First-principles data

Ga$_{4}$AlAs$_{4}$Sb (11$\bar{2}$0) (R3m, No. 160), 8.1 Å thin film; HSE06; electron affinity 3.81 eV
GaAl4AsSb4 (Imm2), (010) surface, 10.7 Å film; vdW-DF3-opt1; electron affinity 4.27 eV
LaZnPO (101) (P4/nmm, No. 129), 7.3 Å thin film; HSEsol+SOC; electron affinity 1.39 eV
γ-H$_{4}$NBr, nanosheet, 1L; mBEEF; electron affinity 2.26 eV
ordered Hf$_{0.5}$Ti$_{0.5}$Se$_{2}$ (110) (Imma, No. 74), 7.7 Å thin film; HSE06; electron affinity 5.07 eV
Ca$_{2}$PtO$_{4}$ (100) (Pbam, No. 55), 8.6 Å thin film; HISS+SOC; electron affinity 3.68 eV
ordered GaTe$_{0.5}$Se$_{0.5}$ (Pnma, No. 62), nanosheet, 1L; PBEsol+D3; electron affinity 3.89 eV
ZrS$_{2}$I$_{2}$, nanosheet; GGA-PBEsol; electron affinity 4.60 eV